Computed values

Calculations on a (110)-oriented Au2V3 surface (I4/mmm, #139) (t_film = 6.5 Å) with GGA-PBEsol yield a work function φ of 4.8 eV.
With rVV10, we obtain for a sheet of Hf2SnSe6 (P-31m) (1 layer) (remark: doubtful: the gap is so narrow that the bands may be crossed or inverted) a calculated minimum direct energy gap of 0.480 eV.
Calculations on KRb5Br6 (Cm) with GGA-PBEsol yield an electron effective mass m* of 0.37 m₀.
Calculations on a (100)-oriented SnNiSb surface (Pmn2_1, #31) (t_film = 10.3 Å) with DFT-LDA yield a work function φ of 4.6 eV.
With GGA-PBEsol, we obtain for Cu2BaSb2Se6 (P-1, #2) an electron effective mass m* of 0.39 m₀.
Calculations on the (101) surface of YB2C2 (I4/mcm) (12.7 Å film) with optB86b-vdW yield a N(E) within ~0.2 eV of EF of 0.161 states/eV per atom.
Calculations on a silicon atom occupying a carbon lattice site in rock-salt TaC (substitution level 1/27) with r²SCAN yield an energy of substitution of 4.0 eV.
Calculations on the (100) surface of Nb6MoRu (I4/mmm) (9.1 Å film) with SevenNet-0 (machine-learned potential) yield a γ_surf of 2.3 J m⁻².